compound  space group  system  theory  remark  result
lateral F diffusion within the coincidence-lattice interface of Cu(111) on N-terminated TiN(111)  -  surface cell ratio 4:3, misorientation 30°, ε1 = -2.4% and ε2 = -2.4% in TiN  DFT (r2SCAN)  this method missed its lab check; an idealized interface; some host atoms leave their sites in the lowest form  interstitial F migration energy along [-101] 0.43 eV; interstitial F migration energy along [1-21] 0.43 eV
quartz (O2Si)  P3221  pair made of magnesium incorporated on the silicon sublattice and an interstitial lithium atom, charge +1, spin 1, about C2 symmetry, nucleus: Li with 4 O at 1.89 to 2.04 Å and 1 Mg at 2.58 Å, part of the defect, 4.06 Å from the atom with the most spin  r2SCAN on HSE06 geometries  the ground state is unsure  ⁷Li isotropic hyperfine coupling constant -0.42 MHz; dipolar HFCC A_dip of ⁷Li (A∥ = A_iso + 2A_dip) 0.28 MHz; ⁷Li quadrupolar coupling constant CQ -0.16 MHz; N↑ − N↓ in the atom's Voronoi cell 0.001 electrons
bare InP(110)  -  etch step *PH2 + *PH → *P + PH3(g) (PH3 forming from PH2 and a neighbouring PH; once the site has reacted with 3 HBr), 1.47 nm² cell  r2SCAN+rVV10  the reference surface relaxed to a lower form; the saddle covers only a later part of the step  P-H separation at the saddle point (bond formed in the reaction) 1.72 angstrom; P-H separation at the saddle point (bond broken in the reaction) 1.76 angstrom; P–In distance at the saddle point, shorter of two bonds broken by the reaction 2.58 angstrom; P-In interatomic distance at the saddle point, longer of two bonds the reaction breaks 5.15 angstrom; lower bound on the barrier's imaginary frequency along the reaction coordinate at the transition state 768 cm^-1
aqueous equilibrium [Cu(CN)2(H2O)]⁻ + CN⁻ ⇌ [Cu(CN)3]²⁻ + H2O  -  ligand, in any protonation state: cyanide  ωB97M-V/C-PCM//B3LYP-D4 with no outer waters  the same calculation in ωB97M-V/SMD missed its lab check  log10 of the complex formation constant at 25 °C 5.3
gas-phase protolysis Ti(N(CH3)2)3Cp + CH3OH → Ti(N(CH3)2)3(CH3O) + CpH  -  -  PW6B95-D3(BJ)//ωB97X-D3(BJ)  the same calculation in ωB97M-V missed its lab check on activation energies; part of the path wasn't followed, so the barrier may be higher  Δ‡H at 298 K (singlet PES, referenced to separated reactants) 69.5 kJ/mol
SiF3N(CH3)2 adsorbed on CoSi2(110) exposing both Co and Si atoms  -  -  rev-vdW-DF2  -  ΔZPE_ads 0.04 eV; q_Bader(ads) -0.01 e; Δφ on adsorption at 1.21 nm² per adsorbate -0.52 eV; largest harmonic frequency of the adsorbed species 3030 cm^-1
hexagonal NbSi2  P6222  titanium incorporated on the silicon sublattice  DFT (r2SCAN)  not checked against measurements  heat of solution of titanium (references: bulk Ti and bulk Si) 0.94 eV
SiC  P63mc  recoiling C atom, 4H polytype, on one of the polytype's inequivalent sites, bonded to 4 Si, 192-atom cell at 0 K, kicked about 3° off [10-10], 59° from pointing at a bonded neighbour, on a line that passes 0.7 Å from the Si atom 3.5 Å ahead, one trajectory after a recoil of 32.6 eV  RPBE on r2SCAN geometries  not checked against measurements  maximum potential energy along the trajectory relative to the perfect crystal 25.05 eV
β-Si3N4  P63/m  vacancy of N next to interstitial H, on the N site with 3 Si neighbours at a mean 1.73 Å, net spin 0 μB at charge 0 and 1 μB at charge -1, in a metastable form at charge -1  hybrid DFT (HSE06)  one charge is never the lowest (negative U); such values missed their lab check  reorganisation energy λ for q = 0, starting at the q = -1 equilibrium geometry 0.87 eV; Huang–Rhys factor in charge state 0, starting from the geometry of charge state -1 17; effective phonon energy ħΩ in charge state 0, along the 0/-1 configuration coordinate 43 meV; reorganisation energy λ for q = -1, starting at the q = 0 equilibrium geometry 0.78 eV; Huang–Rhys factor in charge state -1, starting from the geometry of charge state 0 16; effective phonon energy ħΩ in charge state -1, along the 0/-1 configuration coordinate 41 meV
amorphous InGaZnO4 with a low mass density of 4.75 g cm⁻³  -  O atom (bonded to 2 In and 2 Zn; 3.93 Å from the defect) at an O vacancy (charge +2; the missing O was bonded to 2 In and 1 Ga; nearest metals Ga at 2.1 Å, In at 2.3 Å, In at 3.2 Å, In at 3.2 Å and Zn at 4.0 Å)  HSE06 on r2SCAN geometries  such values missed their lab check; a learned potential made the glass; includes a lasting rearrangement of the glass  ¹⁷O QCC (C_Q) 2.20 MHz
Ga2O3 in the amorphous phase  -  O atom (neighbours Ga at 1.75 Å (which has 4 O), Ga at 1.80 Å (4 O); 2.48 Å from the defect) at an O vacancy holding two H (charge 0; as two H on metals; the missing O was bonded to 3 Ga; nearest metals Ga at 1.9 Å, Ga at 2.2 Å, Ga at 2.6 Å, Ga at 2.7 Å and Ga at 2.9 Å)  LAK ΔSCF on r2SCAN geometries  not checked against measurements; a learned potential made the glass  oxygen 1s core-level binding energy minus its mean value in the film without defects -0.92 eV
gaseous CH2FO  -  name: fluoromethoxy radical  binary-encounter-Bethe (BEB) theory on G0W0 levels//ωB97X-D3(BJ)  not checked against measurements  E(σ_max) for electron-impact ionization 102 eV
wurtzite AlN co-doped with Sr (12.5% of cation sites) and Hf (12.5% of cation sites)  -  zero external stress, single Al36Sr6Hf6N48 SQS cell, concerted ferroelectric switching via layered hexagonal geometry  HSE06 on r2SCAN+rVV10 geometries  not checked against measurements  activation barrier for ferroelectric switching 233.2 meV per formula unit
reactant-side complex (gas-phase protolysis, Sn(CH3O)(CH3)3 + CH3OH → Sn(CH3O)2(CH3)2 + CH4)  -  total electron spin 0  r2SCAN-D4//ωB97X-D3(BJ)  not checked against measurements  ΔH(298 K) relative to separated reactants -34.7 kJ/mol
reaction ScCp3* + H* → ScCp2* + CpH* on Sc/Si-terminated ScSi(010) (axes c < a < b)  -  -  r2SCAN+rVV10//rev-vdW-DF2  this method puts whole depositions too far uphill; an adsorbate's ring lies on the surface, and has nearly left its metal  reaction energy relative to isolated adsorbed species, without coadsorbate interactions -0.08 eV
bare NiSi(010), in the setting Pnma, whose b is the shortest axis  -  C atom (in CH3; bonded to 3 H, and to Si of the surface) of reacted Pt(MeCp)Me3 (split into C2H6Pt (on Ni and Si), C6H7 (on Ni and Si) and CH3 (on Si)), coverage 0.89 per nm²  r2SCAN on r2SCAN+rVV10 geometries  the thin slab distorts; the surface is metastable, as it has a lower form; other products may be lower  net Bader charge of the carbon atom in the ground state -0.74 e; Q_Bader of C (final state, incl. core-hole charge) -1.39 e; Bader electron gain ΔN of the adsorbate in response to core ionization (overestimates the transferred charge) 0.60
reaction Mo(N(CH3)2)4* → Mo(N(CH3)2)3* + N(CH3)2* on Si-terminated tetragonal MoSi2(112) precovered with 4.8 H per nm²  -  A = 1.65 nm²  harmonic transition-state theory on rev-vdW-DF2  this method missed its lab check on clean surfaces' barriers; the saddle has no imaginary mode on a rigid slab; the surface itself rearranges; any barrier to entering the layer is left out; may be too fast, as any rise to the separated fragments isn't counted  log₁₀ of the reaction probability per gas-surface collision at 300 °C, without blocking by the layer 0.0
inward fluorine diffusion at NiAl(100) (Al-terminated)  -  1.5 F/nm², most stable site at depth ≤ 2.15 Å → most stable site at 2.15–4.3 Å depth  rev-vdW-DF2  not checked against measurements  Ea (overall, without ZPE) 1.02 eV; change in the energy barrier on including zero-point energy 0 eV; rate prefactor ν at 300 °C 3.4e+12 s⁻¹
1L-SiSe in the SnS-type phase  -  structural relaxation initialized in a polar state  r2SCAN+rVV10  not checked against measurements; the polarization's branch is taken from another method; another form is lower than the polar one  in-plane electric polarisation (P_2D) 600 pC/m; effective charge per metal atom averaged over the polar displacement 4.3 e
clean β-Mo2N (001) surface  -  ordered monolayer of the phosphonic acid C12H27O3P (R-PO(OH)2 → RPO3H* + ½ H2, R = dodecyl), grafting density 3.69 molecules/nm², 2 per simulation cell  rev-vdW-DF2  this kind of calculation missed its lab check; r2SCAN+rVV10's magnetism here may be an artefact; protons moved, so the layer isn't quite the equation's product  film thickness from the topmost atom of the uncoated substrate to the topmost atom of the monolayer, ignoring hydrogen 13.4 angstrom
gas-phase ion-pair formation e⁻ + ScCl2(NMe2) → ScCl(NMe2)⁺ + Cl⁻ + e⁻  -  -  ωB97M-V//ωB97X-D3(BJ)  not checked against measurements  Eth (thermochemical, 0 K) 7.81 eV
cubic Rh  Fm-3m  cleavage through a sheet of interstitial H in the (111) plane, H coverage of the plane 31.98 atoms nm⁻² or 2 per primitive 1×1 cell, no net cell charge, cleavage through a 2.19 Å interlayer gap  DFT (r2SCAN)  the guests' form in the crystal is probably only metastable  change in relaxed ideal work of fracture per H atom (energy at the new surface minus that in the bulk, negative if embrittling) -0.78 eV; relative change in relaxed cleavage energy compared with the pristine crystal -88.0 %
hydroxyl-covered (0001) face of alpha-Al2O3 bearing 15.3 bridged OH groups per square nanometre  -  C atom (bonded to 3 H and N; one of 6 alike) of intact adsorbed Ta(NtBu)(NMe2)3, areal coverage of 0.73 per square nanometer  PBEsol ΔSCF on r2SCAN+rVV10 geometries  not checked against measurements  core-level C 1s binding-energy shift (relative to C bonded to 3 H and N in gaseous Ta(NtBu)(NMe2)3, a mean over 6 such atoms) -1.23 eV
a vacancy of Mo in free-standing monolayer MoS2 (2H) under 2% biaxial tension  -  -  hybrid DFT (HSE06)  the spin is unsure; may be a broken-symmetry spin state; such sites, shapes and spins missed their lab check  total magnetic moment (spin only) in charge state 0 0.0 μ_B
cubic Al2Pt  Fm-3m  interstitial oxygen atom, other low-lying O configuration, 3 Al nearest neighbours, Pt atoms displaced from ideal positions, 1.15 Å to nearest ideal Pt site  DFT (r2SCAN)  -  QTAIM atomic charge q(O) -1.76 e; Bader atomic volume of oxygen 16.0 Å³
first transition state in the aqueous oxidation of the Si-As bond of SiH2(OH)-AsH2 (a cluster model of arsenic-doped silicon) by H2O2 with NH3  -  3 further explicit waters, etchant at 1 mol/L, its parts already together, multistep oxidation; at this point: Si-O forms and H transfer  B3LYP-D4/C-PCM  -  Si–As_LG distance (LG: leaving group) 2.389 angstrom; imaginary frequency (absolute value) 785 cm^-1; incipient Si–O bond length 2.344 angstrom; angle between the forming bond and the leaving-group bond 79 degrees
O vacancy near the interface of SiO2 on Si3N4 (model 2)  -  1.3 Å from interface 1 in a-SiO2, coordinated by 2 Si  hybrid DFT (HSE06)  one site in one model; includes a wider rearrangement of the stack; this method missed its lab check; includes rebonding  vertical charge transition level above the VBM of amorphous Si3N4 (charge -1 → 0) 0.88 eV; E_relax after vertical transition (-1 → 0) 2.42 eV; mass-weighted structural difference between the equilibrium geometries in charge states 0 and -1 11.6 amu^½ Å
BPSG (Si28B6P4O75 model, Si:B:P = 14:3:2)  -  reaction B-O + H2S → B-SH + H-O of one molecule with one B-O bond, product structure for a typical bond of length 1.36 Å, where the B under attack has 3 O neighbors and the departing O has 1 B and 1 Si, at 137° to the bond  r2SCAN+rVV10  the glass is a bond-switching model; the attacked bond doesn't fully break  net charge on the attacked B by Bader partitioning 2.28 e; net atomic charge of the leaving O from Bader analysis -1.52 e; Bader charge of the molecule-derived S -0.54 e; net Bader charge on the transferring H 0.68 e
surface step AlH2(N(CH3)3)* → AlH2* + N(CH3)3* on the Al/Ru-terminated RuAl(110) surface  -  -  r2SCAN+rVV10//rev-vdW-DF2  the same calculation in rev-vdW-DF2 missed its lab check; the slab's lower magnetic state isn't used  activation energy from the adsorbed reactant 1.84 eV
amorphous Ga-Zn mixed oxide with a molar Ga-to-Zn ratio of 5:1  -  Ga atom (bonded to 4 O at 1.85 to 1.90 Å), undefected host, quenched structure no. 3  DFT (r2SCAN)  such values missed their lab check; a learned potential made the glass  quadrupole interaction constant C_Q of the ⁷¹Ga nucleus 19.5 MHz; asymmetry parameter of the nuclear quadrupole interaction 0.89
bare rutile TiO2(110)  -  ligand transfer O* + SF4 → O-SF3* + F*, which hands F to a top Ti atom (originally bonded to 5 O), 1.15 nm² cell  r2SCAN+rVV10  not checked against measurements; sensitive to the slab's thickness  E_ads before reaction (negative = bound) -0.89 eV; reaction energy referenced to the separated reactants -1.55 eV
bare Si0.5Ge0.5(100), with buckled dimers (p(2×2))  -  surface Ge atom (bonded to 3 Si, and to Si of the adsorbate; 0.5 Å below the adsorbate-free surface's top heavy atom) beside reacted SiF4 (split into F3Si (on Ge) and F (on Si)), coverage 0.82 per nm²  r2SCAN+rVV10  one random arrangement of the alloy; other products may be lower  min. Ge-Si bond distance 2.41 angstrom; largest bond length d(Ge–Si) 2.45 angstrom; r(Ge_surf–Si_ads) 2.34 angstrom